amorphous Al2O3 with 7.2 OH per nm², surface O atom (bonded to H and 2 Al; donating an H bond to O; 3.1 Å below the adsorbate-free surface's top heavy atom) beside intact adsorbed NH, coverage 0.90 per nm² by r2SCAN ΔSCF on r2SCAN+rVV10 geometries (remark: one small patch, and a learned potential made the glass; the surface is metastable, as it has a lower form; at best metastable, as a reacted form is lower; a bond of the surface opens) => O 1s binding energy (referenced to the vacuum level of the adsorbate-free surface, calibrated to one measured line) 537.05 eV, EB(O 1s) − EB(substrate O 1s) 1.02 eV, ΔBE_initial(O 1s) vs. substrate peak 0.46 eV, final-state contribution to the O 1s core-level shift relative to the substrate peak 0.56 eV
SiO2(101) (α-cristobalite, single SiOH: 4.9 nm⁻²), O atom (in C6H20Hf2N3O3; bonded to 2 Hf) of the adsorbed product of the step Hf-O-H* + Hf(NMe2)4 → Hf-O-Hf(NMe2)3* + HNMe2 (earlier: HfCl4 binds at O-H and loses Cl as HCl, then H2O replaces the grafted group's Cl with OH, releasing HCl (three times)), θ = 0.61 nm⁻² by r2SCAN ΔSCF on r2SCAN+rVV10 geometries (remark: its lab check passed, but had no case like this; the product may have lower forms) => O 1s binding energy (referenced to the vacuum level of the adsorbate-free surface, calibrated to one measured line) 535.52 eV, EB(O 1s) − EB(substrate O 1s) -2.46 eV, ΔBE_initial(O 1s) vs. substrate peak -1.27 eV, final-state contribution to the O 1s core-level shift relative to the substrate peak -1.19 eV
bare MgO(100), surface O atom (bonded to 5 Mg, and to C of the adsorbate; 0.1 Å above the adsorbate-free surface's top heavy atom) beside intact adsorbed CO2, coverage 0.71 per nm² by PBEsol ΔSCF on r2SCAN+rVV10 geometries => O 1s binding energy (referenced to the vacuum level of the adsorbate-free surface, calibrated to one measured line) 536.41 eV, EB(O 1s) − EB(substrate O 1s) 2.37 eV
bare a-InGaZnO4 surface, surface O atom (bonded to Ga, and to C of the adsorbate; 0.2 Å below the adsorbate-free surface's top heavy atom) beside intact adsorbed CF2, θ = 0.86 nm⁻² by PBEsol ΔSCF on r2SCAN+rVV10 geometries (remark: its lab check passed, but had no case like this; one small patch, and a learned potential made the glass; at best metastable, as a reacted form is lower; a bond of the surface opens) => O 1s binding energy (referenced to the vacuum level of the adsorbate-free surface, calibrated to one measured line) 537.43 eV, EB(O 1s) − EB(substrate O 1s) 1.34 eV
bare monoclinic HfO2(001), surface O atom (bonded to 2 Hf, and to Mo of the adsorbate; 0.1 Å above the adsorbate-free surface's top heavy atom) beside reacted MoO2Cl2 (split into ClMoO2 (on Hf and O) and Cl (on Hf)), coverage 0.95 per nm² by HSE06 ΔSCF on r2SCAN+rVV10 geometries (remark: its lab check passed, but had no case like this; the surface is metastable, as it has a lower form; other products may be lower) => O 1s binding energy (referenced to the vacuum level of the adsorbate-free surface, calibrated to one measured line) 536.31 eV, EB(O 1s) − EB(substrate O 1s) 0.27 eV
gaseous isopropoxodimethylaluminium (AlMe2(OiPr)), O atom (bonded to C and Al), isolated gas-phase molecule by r2SCAN ΔSCF on r2SCAN+rVV10 geometries (remark: its lab check passed, but lacked some of these elements) => O 1s binding energy (referenced to the vacuum level, calibrated to one measured line) 536.80 eV, O 1s core-level shift with respect to O bound to 2 H atoms in gaseous H2O -3.10 eV, O 1s initial-state shift vs. O bound to 2 H in H2O(g) -1.00 eV, final-state effect on the O 1s core-electron binding energy shift from O bonded to 2 H in gaseous H2O -2.10 eV
clean anatase TiO2(001) surface by PBEsol ΔSCF on r2SCAN+rVV10 geometries (remark: the real surface's full reconstruction is left out) => O 1s binding energy (interior line, about 4 Å deep, referenced to the vacuum level, calibrated to one measured line) 535.24 eV
gaseous bis(1-dimethylamino-2-methyl-2-propoxo)tin (Sn(dmamp)2), O atom (bonded to C and Sn; one of 2 alike), isolated gas-phase molecule by HSE06 ΔSCF on r2SCAN+rVV10 geometries => O 1s binding energy (referenced to the vacuum level, calibrated to one measured line) 535.14 eV, O 1s core-level shift with respect to O bound to 2 H atoms in gaseous H2O -4.76 eV
O(2×1)/Mo(110) with threefold-hollow adsorption at θ_O = 0.5, surface O atom (bonded to 3 Mo, and to Hf of the adsorbate; 0.1 Å above the adsorbate-free surface's top heavy atom; one of 2 alike) beside reacted Hf(NMe2)4 (split into C6H18HfN3 (on Mo and O) and C2H6N (on Mo)), θ = 0.89 nm⁻² by r2SCAN ΔSCF on r2SCAN+rVV10 geometries (remark: its lab check passed, but had no case like this; other products may be lower) => O 1s binding energy (referenced to the Fermi level, calibrated to one measured line) 530.73 eV
Ir(111), with a quarter layer of O in fcc hollows (2×2), O atom (bonded to C; accepting an H bond from O) of intact adsorbed acetylacetone (enol), coverage 0.98 per nm² by RPBE ΔSCF on r2SCAN+rVV10 geometries (remark: its lab check passed, but had no case like this; a bond of the surface opens) => O 1s binding energy (referenced to the Fermi level, calibrated to one measured line) 530.55 eV
β-Si3N4(0001) with 6.0 Si-H and 6.0 NH per nm², O atom (in OH; bonded to H, and to Si of the surface; donating an H bond to N) of reacted atomic O (turned into OH (with H from the slab, on Si)), θ = 0.67 nm⁻² by r2SCAN ΔSCF on r2SCAN+rVV10 geometries (remark: its lab check passed, but had no case like this; other products may be lower) => O 1s binding energy (referenced to the vacuum level of the adsorbate-free surface, calibrated to one measured line) 536.49 eV
metal-insulator-metal stack of amorphous HfO2 and amorphous SiO2 with TiN(001) electrodes (oxygen excess of 1.7 nm⁻²), O atom (bonded to 2 Si at 1.63 to 1.65 Å with an angle of 125°; 3.9 Å into the amorphous SiO2 from the electrode's outer plane) in a stack by r2SCAN ΔSCF (remark: atoms' shifts narrowly missed their lab check; one small model of the interface; the oxide's binding energies are probably too high) => O 1s binding energy relative to the Fermi level, calibrated to one measured line 532.21 eV
hydroxylated m-ZrO2(001) at a bridging OH coverage of 7.5 nm⁻², surface O atom (bonded to H and 2 Zr, and to Hf of the adsorbate; 0.1 Å above the adsorbate-free surface's top heavy atom) beside the adsorbed product of the step O-H* + HfCl4 → O-HfCl3* + HCl, θ = 0.93 nm⁻² by PBEsol ΔSCF on r2SCAN+rVV10 geometries (remark: its lab check passed, but had no case like this; the product may have lower forms) => O 1s binding energy (referenced to the vacuum level of the adsorbate-free surface, calibrated to one measured line) 537.22 eV, EB(O 1s) − EB(substrate O 1s) 2.09 eV
amorphous-Al2O3/bixbyite-In2O3(001) stack, mean line of the regular O atoms inside the bixbyite In2O3 in a stack by PBEsol ΔSCF on HSE06 geometries (remark: one small model of the interface) => core-level O 1s binding energy (from the valence band maximum of bixbyite In2O3, calibrated to one measured line) 528.20 eV
bare Cu(111), O atom (bonded to C, and to Cu of the surface; one of 2 alike) of intact adsorbed W(CO)6, coverage 1.14 per nm² by RPBE ΔSCF on r2SCAN+rVV10 geometries (remark: its lab check passed, but had no case like this; at best metastable, as a reacted form is lower) => O 1s binding energy (referenced to the Fermi level, calibrated to one measured line) 531.70 eV
sandwich of non-crystalline ZrO2 between TiN(001) slabs (oxygen content raised by 5.2 atoms per nm²), O atom (bonded to 3 Zr at 2.02 to 2.16 Å; 3.9 Å into the amorphous ZrO2 from the electrode's outer plane) in a stack by r2SCAN ΔSCF (remark: atoms' shifts narrowly missed their lab check; one small model of the interface; the oxide's binding energies are probably too high) => O 1s binding energy relative to the Fermi level, calibrated to one measured line 529.92 eV
Si0.5Ge0.5(100)(2×1) surface with one hydrogen atom bonded to each end of every dimer, O atom (in C3H7O2; bonded to H and C) of reacted EtCOOH (turned into C3H7O2 (with H from the slab, on Si)), θ = 0.82 nm⁻² by PBEsol ΔSCF on r2SCAN+rVV10 geometries (remark: one random arrangement of the alloy; other products may be lower) => O 1s binding energy (referenced to the vacuum level of the adsorbate-free surface, calibrated to one measured line) 537.58 eV
gaseous tetraisopropoxotitanium (Ti(OiPr)4), O atom (bonded to C and Ti; one of 4 alike), isolated gas-phase molecule by HSE06 ΔSCF on r2SCAN+rVV10 geometries => O 1s binding energy (referenced to the vacuum level, calibrated to one measured line) 536.34 eV, O 1s core-level shift with respect to O bound to 2 H atoms in gaseous H2O -3.56 eV
hydroxylated wurtzite ZnO(0001) (5.6 bridging OH/nm²), surface O atom (bonded to H and 2 Zn; accepting an H bond from O, donating an H bond to O; 0.2 Å above the adsorbate-free surface's top heavy atom; one of 2 alike) beside intact adsorbed EtOH, θ = 0.92 nm⁻² by PBEsol ΔSCF on r2SCAN+rVV10 geometries (remark: the slab has an unscreened polarization field; the slab's own field lowers the top's lines by roughly 0.2 eV against the substrate's; at best metastable, as a reacted form is lower; a bond of the surface opens) => O 1s binding energy (referenced to the vacuum level of the adsorbate-free surface, calibrated to one measured line) 534.06 eV, EB(O 1s) − EB(substrate O 1s) 0.54 eV
a-Hf0.5Zr0.5O2-coated a-SiO2, mean line of the regular O atoms inside the amorphous SiO2 in a stack by HSE06 ΔSCF (remark: one small model of the interface; includes this model's interface dipole) => O 1s core-level binding energy referenced to the a-Hf0.5Zr0.5O2 VBM (calibrated against one experimental line) 529.26 eV
pristine Rh(111), O atom (bonded to Mo, and to Rh of the surface; one of 2 alike) of intact adsorbed MoO2Cl2, θ = 1.01 nm⁻² by RPBE ΔSCF on r2SCAN+rVV10 geometries (remark: its lab check passed, but had no case like this; at best metastable, as a reacted form is lower) => O 1s binding energy (referenced to the Fermi level, calibrated to one measured line) 529.96 eV
bare tetragonal SrTiO3(001), TiO2-ended, surface O atom (bonded to 2 Ti and 4 Sr; 1.9 Å below the surface's top heavy atom; one of 8 alike) by PBEsol ΔSCF on r2SCAN+rVV10 geometries (remark: its lab check passed, but had no case like this; the real surface's full reconstruction is left out) => O 1s binding energy (referenced to the vacuum level, calibrated to one measured line) 534.93 eV, EB(O 1s) − EB(substrate O 1s) 0.60 eV
clean RuAl(110) slab, O atom (bonded to Al and 2 Ru of the surface) of reacted N2O (split into N2 (on Ru) and O (on Al and Ru)), θ = 1.00 nm⁻² by RPBE ΔSCF on r2SCAN+rVV10 geometries (remark: its lab check passed, but had no case like this; other products may be lower) => O 1s binding energy (referenced to the Fermi level, calibrated to one measured line) 529.92 eV
pristine bixbyite-type Y2O3(111), O atom (in ClMoO2; bonded to Mo, and to Y of the surface) of reacted MoO2Cl2 (split into ClMoO2 (on O and Y) and Cl (on Y)), θ = 0.52 nm⁻² by r2SCAN ΔSCF on r2SCAN+rVV10 geometries (remark: its lab check passed, but had no case like this; other products may be lower; less sure, as electrons probably drifted into a level that the hole pulls down) => O 1s binding energy (referenced to the vacuum level of the adsorbate-free surface, calibrated to one measured line) 534.87 eV, EB(O 1s) − EB(substrate O 1s) 1.06 eV, final-state contribution to the O 1s core-level shift relative to the substrate peak -0.22 eV
bare IrO2(110) by r2SCAN ΔSCF on r2SCAN+rVV10 geometries (remark: its lab check passed, but had no case like this; the thin slab distorts) => EB(O 1s) in the bulk (interior line, EF = 0, calibrated to one experimental peak) 530.08 eV
Si-face 4H-SiC(0001) with 1 ML of H in on-top sites, O atom (in H3O4Ru; bonded to H and Ru, and to Si of the surface; O-Ru 2.14 Å, O-surface Si 1.76 Å; one of 2 alike) of reacted RuO4 (split into ORu (on C and Si) and 3 × OH (with H from the slab, on Si)), θ = 1.02 nm⁻² by r2SCAN ΔSCF on r2SCAN+rVV10 geometries (remark: its lab check passed, but had no case like this; other products may be lower) => O 1s binding energy (referenced to the vacuum level of the adsorbate-free surface, calibrated to one measured line) 536.99 eV
adsorbate-free cubic-phase TaN(100) with structural distortion, O atom (bonded to Ta of the surface) of reacted N2O (split into N2 (on Ta) and O (on Ta)), θ = 0.65 nm⁻² by PBEsol ΔSCF on r2SCAN+rVV10 geometries (remark: its lab check passed, but had no case like this; the thin slab distorts; the surface is metastable, as it has a lower form; the slab is probably too thin, so it may be 0.4 eV off; other products may be lower) => O 1s binding energy (referenced to the Fermi level, calibrated to one measured line) 530.10 eV
pristine Al(111), O atom (in C5MoO5; bonded to C; one of 5 alike) of the adsorbed product of the step Mo(CO)6 → Mo(CO)5* + CO*, θ = 0.91 nm⁻² by RPBE ΔSCF on r2SCAN+rVV10 geometries (remark: its lab check passed, but had no case like this; the product may have lower forms) => O 1s binding energy (referenced to the Fermi level, calibrated to one measured line) 532.67 eV
a-Al2O3-coated a-InGaZn4O7, mean line of the regular O atoms inside the amorphous InGaZn4O7 in a stack by r2SCAN ΔSCF on HSE06 geometries (remark: one small model of the interface) => O 1s core-level binding energy referenced to the a-InGaZn4O7 VBM (calibrated against one experimental line) 528.76 eV
Si(111):H with a single H on every topmost Si atom, O atom (bonded to 2 Si of the surface) of reacted N2O (split into N2 (with no bond to the surface) and O (on Si)), θ = 0.87 nm⁻² by PBEsol ΔSCF on r2SCAN+rVV10 geometries (remark: other products may be lower) => O 1s binding energy (referenced to the vacuum level of the adsorbate-free surface, calibrated to one measured line) 535.86 eV
TiN(001)/monoclinic HfO2(010)/TiN(001) capacitor with excess oxygen (3.7 atoms/nm²), O atom (bonded to 3 Hf at 2.02 to 2.16 Å; 2.7 Å from the defect's centre; 4.4 Å into the monoclinic HfO2(010) from the electrode's outer plane) at C on O's site (2.2 Å into the monoclinic HfO2(010) from the electrode's outer plane) in a stack by LAK ΔSCF on r2SCAN geometries (remark: atoms' shifts narrowly missed their lab check; one small model of the interface; the oxide's binding energies are probably too high) => O 1s binding energy relative to the Fermi level, calibrated to one measured line 530.23 eV
monoclinic-phase HfO2(001) capacitor with Ti3AlC(001) electrodes, O atom (bonded to 3 Hf at 2.04 to 2.21 Å; 3.1 Å from the defect's centre; 4.3 Å into the monoclinic HfO2(001) from the electrode's outer plane) at Al on Hf's site (2.8 Å into the monoclinic HfO2(001) from the electrode's outer plane) in a stack by LAK ΔSCF on r2SCAN geometries (remark: atoms' shifts narrowly missed their lab check; one small model of the interface; the stack's own moments are left out; the oxide's binding energies are probably too high) => O 1s binding energy relative to the Fermi level, calibrated to one measured line 531.30 eV